crystal; space group; system; theory; static permittivity; measured
Li9NSe3; Pm-3m; -; PBEsol; 11; -
MgGeN2; Cm; -; PBEsol; 10; -
SiO2; I41/amd; starting from the anatase phase; r2SCAN; 9; SiO2 (phase not stated): static permittivity 3.9
CdSbS2Cl; C2/m; -; PBEsol; 37; -